Computed values

Crystal & Symmetry & System & Method & Remark & Result \\
\hline
trigonal Sn$_{2}$GeSi$_{9}$ & P3m1 & Ga$_{\mathrm{Ge}}$ center, 1 in 4 & r2SCAN+SOC & - & average DOS within approximately ±0.4 eV of the Fermi level 0.083 states/eV per atom \\
Ba3CaPd & R-3m & La substituting for Ca, 1 in 7 & vdW-DF & - & average DOS within approximately ±0.4 eV of the Fermi level 0.970 states/eV per atom \\
trigonal NiCu$_{3}$Al$_{2}$ & P3m1 & Si$_{\mathrm{Al}}$ center (site 3 of 4), 6.25% Si & r2SCAN & doubtful: the cells may be in different spin or electronic states, so their differences needn't come from the stated change & average DOS within approximately ±0.4 eV of the Fermi level 0.457 states/eV per atom; net spin magnetic moment per cell 1.923 μ_B \\
tetragonal TiV$_{5}$W$_{2}$ & I4/mmm & Ta$_{\mathrm{Ti}}$ center, 1 in 4 & r2SCAN & - & average DOS within approximately ±0.4 eV of the Fermi level 1.324 states/eV per atom \\
orthorhombic Sr$_{2}$Pd (001) surface & Pnma & 14.5 Å film & r2SCAN & - & average DOS within approximately ±0.4 eV of the Fermi level 0.564 states/eV per atom \\
Nb3V2C2N3 & P3m1 & Ta substituting for Nb (site 1 of 3), 1 in 12 & optB88-vdW & - & average DOS within approximately ±0.4 eV of the Fermi level 0.517 states/eV per atom \\
trigonal PtNiCuAl$_{3}$ & P3m1 & - & PBEsol & - & average DOS within approximately ±0.4 eV of the Fermi level 0.272 states/eV per atom \\
trigonal LiZrMn$_{2}$Se$_{6}$ & P$\bar{3}$m1 & neutral Zr$_{\mathrm{i}}$ center, 30-atom cell & rVV10 & - & average DOS within approximately ±0.4 eV of the Fermi level 0.583 states/eV per atom; spin polarization P close to the Fermi level 6.03 %; net spin magnetic moment per cell 20.77 μ_B; maximum local spin moment 3.945 μ_B \\
rhombohedral Y$_{2}$Rh$_{3}$Au & R$\bar{3}$m & neutral Y$_{\mathrm{Au}}$ center, 24-atom cell & r2SCAN+SOC & - & average DOS within approximately ±0.4 eV of the Fermi level 0.723 states/eV per atom \\
Ti4Mn3Rh & Pmmm & Cu substituting for Mn (site 1 of 2), 1 in 12 & r2SCAN+rVV10 & doubtful & average DOS within approximately ±0.4 eV of the Fermi level 0.672 states/eV per atom; spin polarization P close to the Fermi level -51.06 %; net spin magnetic moment per cell 3.399 μ_B; maximum local spin moment 1.309 μ_B \\
tetragonal Hf$_{4}$Zr$_{8}$Ag$_{3}$Au & I4/mmm & - & PBEsol & - & average DOS within approximately ±0.4 eV of the Fermi level 0.832 states/eV per atom; mixing energy relative to HfZr$_{2}$Ag and HfZr$_{2}$Au in the P4/mmm structure -1.211 meV per atom \\
Hf3Cu & P4/mmm & - & HSE06 & - & average DOS within approximately ±0.4 eV of the Fermi level 0.676 states/eV per atom \\